First-principles data

Crystal; System; Theory; Remark; Isotropic part of the ²⁵Mg hyperfine tensor [MHz]; Axial component b of the ²⁵Mg hyperfine tensor (A_∥ = A_iso + 2b) [MHz]
MgO; substitutional B on the Mg site, charge 0, spin 1/2, about C3v symmetry, nucleus: Mg with 6 O at 1.96 to 2.13 Å, 4.7 Å from the atom with the most spin, mean of 3 alike; PBEsol on HSE06 geometries; the isotropic part lacks core polarization; -5.17; -0.14